Calculations on a C atom (bonded to 2 H and 2 C; one of 4 alike) of intact adsorbed HexSH on bare TiN(100) (coverage 0.86 per nm²) with r2SCAN+rVV10 yield a bond length C-H of 1.10 Å, a bond length C-C of 1.52 Å and a height above the adsorbate-free surface's top heavy atom of 3.4 Å.

With r2SCAN+rVV10, we obtain for a C atom (bonded to 3 H and C) of intact adsorbed EtOH on bare cubic TaN(100), distorted (coverage 0.65 per nm²) (remark: the thin slab distorts; the surface is metastable, as it has a lower form) a bond length C-H of 1.09 Å, a bond length C-C of 1.51 Å and a height above the adsorbate-free surface's top heavy atom of 3.1 Å.

With r2SCAN+rVV10, we obtain for a C atom (in C8H8O2Ru; bonded to H, 2 C and Ru; one of 4 alike) of the adsorbed product of the step Ru(chd)(CO)3 → Ru(chd)(CO)2* + CO (chd = 1,3-cyclohexadiene) on hydroxylated α-cristobalite SiO₂(101) (single silanols, 4.9 OH/nm²) (surface coverage 0.61 nm⁻²) (remark: the product may have lower forms) a bond length C-H of 1.09 Å, a shortest bond length C-C of 1.45 Å, a longest bond length C-C of 1.52 Å, a bond length C-Ru of 2.12 Å and a height above the adsorbate-free surface's top heavy atom of 3.6 Å.

Calculations on a C atom (bonded to 2 H, C and S) of intact adsorbed BuSH on amorphous HfO₂ with 6.7 OH groups/nm² (surface coverage 0.84 nm⁻²) with r2SCAN+rVV10 (remark: one small patch, and a learned potential made the glass) yield a bond length C-H of 1.09 Å, a bond length C-C of 1.52 Å, a bond length C-S of 1.83 Å and a height above the adsorbate-free surface's top heavy atom of -0.8 Å.

Calculations on a C atom (bonded to 2 H, N and C) of intact adsorbed BuNH2 on pristine molybdenum (110) substrate (surface coverage 0.89 nm⁻²) with r2SCAN+rVV10 yield a bond length C-H of 1.10 Å, a bond length C-N of 1.48 Å, a bond length C-C of 1.51 Å and a height above the adsorbate-free surface's top heavy atom of 3.2 Å.

With r2SCAN+rVV10, we obtain for a C atom (in C2H3O; bonded to 3 H and C) of reacted acetic acid (split into C2H3O (on Ta) and OH (on Ta)) on pristine tantalum (110) substrate (surface coverage 0.81 nm⁻²) (remark: other products may be lower) a bond length C-H of 1.09 Å, a bond length C-C of 1.50 Å and a height above the adsorbate-free surface's top heavy atom of 3.0 Å.

With r2SCAN+rVV10, we obtain for a C atom (in C6H6N; bonded to H and 2 C; one of 4 alike) of the adsorbed product of the step OH* + aniline → NHPh* + H2O on hydroxylated monoclinic ZrO₂(1̄11) surface (4.5 bridging OH/nm²) (surface coverage 0.75 nm⁻²) (remark: the product may have lower forms) a bond length C-H of 1.09 Å, a shortest bond length C-C of 1.39 Å, a longest bond length C-C of 1.41 Å and a height above the adsorbate-free surface's top heavy atom of 2.0 Å.

With r2SCAN+rVV10, we obtain for a C atom (bonded to H, O and C, and to N of the surface) of intact adsorbed butanal on amorphous Si₃N₄ bearing 4.3 NH₂ groups and 4.3 NH groups per square nanometer (surface coverage 0.86 nm⁻²) (remark: one small patch, and a learned potential made the glass; the surface is metastable, as it has a lower form; at best metastable, as a reacted form is lower) a bond length C-H of 1.10 Å, a bond length C-O of 1.39 Å, a bond length C-C of 1.52 Å, a bond length C-N (to the surface) of 1.53 Å and a height above the adsorbate-free surface's top heavy atom of 0.0 Å.

Calculations on a C atom (bonded to 3 H and Si; one of 3 alike) of intact adsorbed SiMe3Cl on (2×2)-O/Ru(0001) (0.25 ML, hcp hollow) (surface coverage 0.99 nm⁻²) with r2SCAN+rVV10 (remark: at best metastable, as a reacted form is lower) yield a bond length C-H of 1.09 Å, a bond length C-Si of 1.85 Å and a height above the adsorbate-free surface's top heavy atom of 2.7 Å.

Calculations on a C atom (bonded to 3 H and C) of intact adsorbed acetic acid on pristine copper (111) substrate (surface coverage 1.14 nm⁻²) with r2SCAN+rVV10 yield a bond length C-H of 1.09 Å, a bond length C-C of 1.49 Å and a height above the adsorbate-free surface's top heavy atom of 4.5 Å.

Calculations on a C atom (bonded to 3 H and Zn; one of 2 alike) of gaseous dimethylzinc (ZnMe2) (single molecule in vacuum) with r2SCAN+rVV10 yield a bond length C-H of 1.09 Å and a bond length C-Zn of 1.91 Å.

With r2SCAN+rVV10, we obtain for a C atom (bonded to 3 H and Si; one of 3 alike) of gaseous chlorotrimethylsilane (SiMe3Cl) (single molecule in vacuum) a bond length C-H of 1.09 Å and a bond length C-Si of 1.86 Å.

With r2SCAN+rVV10, we obtain for a C atom (bonded to H, 2 C and Ru, and to Ir of the surface) of intact adsorbed Ru(EtCp)2 on pristine iridium (111) substrate (surface coverage 0.98 nm⁻²) (remark: partly dissociated, with a bond stretched by over 18%; at best metastable, as a reacted form is lower) a bond length C-H of 1.33 Å, a bond length C-C of 1.47 Å, a bond length C-Ru of 2.20 Å, a bond length C-Ir (to the surface) of 2.07 Å and a height above the adsorbate-free surface's top heavy atom of 2.2 Å.

With r2SCAN+rVV10, we obtain for a C atom (bonded to 2 H, C and S) of intact adsorbed EtSH on bare RuAl (110) substrate (surface coverage 1.00 nm⁻²) (remark: at best metastable, as a reacted form is lower) a bond length C-H of 1.09 Å, a bond length C-C of 1.51 Å, a bond length C-S of 1.84 Å and a height above the adsorbate-free surface's top heavy atom of 3.3 Å.

Calculations on a C atom (bonded to 3 H and C; one of 4 alike) of gaseous tetrakis(ethylmethylamido)titanium (Ti(NEtMe)4) (isolated molecule) with r2SCAN+rVV10 yield a bond length C-H of 1.09 Å and a bond length C-C of 1.53 Å.

Calculations on a C atom (in C4H12NSi; bonded to 3 H and N; one of 2 alike) of reacted SiMe2(NMe2)2 (split into C4H12NSi (on Al and O) and C2H6N (on Al)) on clean α-Al₂O₃(0001) surface (surface coverage 0.73 nm⁻²) with r2SCAN+rVV10 (remark: other products may be lower) yield a bond length C-H of 1.09 Å, a bond length C-N of 1.49 Å and a height above the adsorbate-free surface's top heavy atom of 2.7 Å.

With r2SCAN+rVV10, we obtain for a C atom (in CH3; bonded to 3 H, and to 3 Co of the surface; one of 2 alike) of reacted GaMe3 (split into CH3Ga (on Co) and 2 × CH3 (on Co)) on pristine cobalt (0001) substrate (surface coverage 1.19 nm⁻²) (remark: other products may be lower) a bond length C-H of 1.11 Å, a shortest bond length C-Co (to the surface) of 2.16 Å, a longest bond length C-Co (to the surface) of 2.17 Å and a height above the adsorbate-free surface's top heavy atom of 1.7 Å.

With r2SCAN+rVV10, we obtain for a C atom (in C6H6N; bonded to H and 2 C; one of 5 alike) of the adsorbed product of the step OH* + aniline → NHPh* + H2O on hydroxylated anatase TiO2(001), with 4.7 terminal OH per nm² (coverage 0.78 per nm²) (remark: the real surface's full reconstruction is left out; the product may have lower forms) a bond length C-H of 1.08 Å, a shortest bond length C-C of 1.39 Å, a longest bond length C-C of 1.41 Å and a height above the adsorbate-free surface's top heavy atom of 2.4 Å.

Calculations on a C atom (bonded to H, 2 C and Ru; one of 5 alike) of intact adsorbed RuCp2 on bare AlN (101̄0) substrate (surface coverage 1.08 nm⁻²) with r2SCAN+rVV10 (remark: partly dissociated, with a bond stretched by over 18%) yield a bond length C-H of 1.08 Å, a bond length C-C of 1.43 Å, a bond length C-Ru of 2.14 Å and a height above the adsorbate-free surface's top heavy atom of 3.8 Å.

With r2SCAN meta-GGA, we obtain for C on N's site next to interstitial H in h-BN in P63/mmc (at the measured lattice, charge 0, C3v symmetry) a bond length C-H (at the defect) of 1.108 Å and a net spin moment of 0 μB.

Calculations on a C atom (bonded to 3 H and O) of intact adsorbed SiMe3(OMe) on clean NiSi(010) (Pnma setting, b the shortest axis) (surface coverage 0.89 nm⁻²) with r2SCAN+rVV10 (remark: the thin slab distorts; the surface is metastable, as it has a lower form) yield a bond length C-H of 1.09 Å, a bond length C-O of 1.46 Å and a height above the adsorbate-free surface's top heavy atom of 2.3 Å.

Calculations on a C atom (bonded to 3 H and C; one of 2 alike) of gaseous isopropylamine (iPrNH2) (isolated molecule) with r2SCAN+rVV10 yield a bond length C-H of 1.09 Å and a bond length C-C of 1.52 Å.

Calculations on a C atom (in C7H7O; bonded to H and 2 C; one of 5 alike) of reacted benzaldehyde (turned into C7H7O (with H from the slab, on Si)) on Si0.5Ge0.5(100)-(2×1), with one H on each dimer atom (coverage 0.82 per nm²) with r2SCAN+rVV10 (remark: one random arrangement of the alloy; other products may be lower) yield a bond length C-H of 1.08 Å, a bond length C-C of 1.39 Å and a height above the adsorbate-free surface's top heavy atom of 3.0 Å.

With r2SCAN+rVV10, we obtain for a C atom (bonded to 3 H and N; one of 4 alike) of intact adsorbed SiH2(NMe2)2 on bare CoSi2(111), ending in a Si-Co-Si trilayer (coverage 0.91 per nm²) (remark: partly dissociated, with a bond stretched by over 18%) a bond length C-H of 1.09 Å, a bond length C-N of 1.47 Å and a height above the adsorbate-free surface's top heavy atom of 2.5 Å.

With r2SCAN+rVV10, we obtain for a C atom (bonded to H, 2 C and Y; C-C 1.41 to 1.42 Å, C-Y 2.65 Å; one of 6 alike) of gaseous tris(methylcyclopentadienyl)yttrium (Y(MeCp)3) (single molecule in vacuum) a bond length C-H of 1.08 Å.

Calculations on a C atom (bonded to 3 H and C; C-C 1.52 Å; one of 3 alike) of gaseous (tert-butylimido)tris(ethylmethylamido)tantalum (Ta(NtBu)(NEtMe)3) (single molecule in vacuum) with r2SCAN+rVV10 yield a bond length C-H of 1.09 Å.

With r2SCAN+rVV10, we obtain for a C atom (bonded to 3 H and Al; one of 2 alike) of gaseous fluorodimethylaluminium (AlMe2F) (single molecule in vacuum) a bond length C-H of 1.09 Å and a bond length C-Al of 1.94 Å.

With r2SCAN+rVV10, we obtain for a C atom (bonded to 2 H and C, and to Ga of the surface) of intact adsorbed (3-dimethylaminopropyl)dimethylindium on bare amorphous InGaZnO4 (coverage 0.86 per nm²) (remark: one small patch, and a learned potential made the glass; partly dissociated, with a bond stretched by over 18%; at best metastable, as a reacted form is lower) a bond length C-H of 1.10 Å, a bond length C-C of 1.53 Å, a bond length C-Ga (to the surface) of 2.00 Å and a height above the adsorbate-free surface's top heavy atom of -0.4 Å.

Calculations on a C atom (bonded to H, N and 2 C; C-N 1.47 Å, C-C 1.52 to 1.53 Å) of gaseous N,N'-diisopropyl-N'',N''-dimethylguanidine (Hguan) (isolated molecule) with r2SCAN+rVV10 yield a bond length C-H of 1.09 Å.

With r2SCAN+rVV10, we obtain for a C atom (in C6H6N; bonded to H and 2 C; C-C 1.39 to 1.40 Å) of the adsorbed product of the step OH* + aniline → NHPh* + H2O on hydroxylated (111) surface of bixbyite-type Y₂O₃ with a bridging OH coverage of 3.1 nm⁻² (surface coverage 0.52 nm⁻²) (remark: the product may have lower forms) a bond length C-H of 1.08 Å and a height above the adsorbate-free surface's top heavy atom of 1.5 Å.

With r2SCAN+rVV10, we obtain for a C atom (in CH3In; bonded to 3 H and In) of reacted InMe3 (split into CH3In (on Si) and 2 × CH3 (on Si)) on H-terminated Si(100)-(2×1) (one H per dimer atom) (surface coverage 0.85 nm⁻²) (remark: other products may be lower) a bond length C-H of 1.09 Å, a bond length C-In of 2.16 Å and a height above the adsorbate-free surface's top heavy atom of 2.3 Å.